Simulation summary

cubic Mg4TeSe3 (Pm-3m), (111) biaxial strain, ε = +1%
functional: mBEEF
strain energy E_s: 1.730 meV/atom
mean in-plane stress σ_∥ (positive = tensile): 1.325 GPa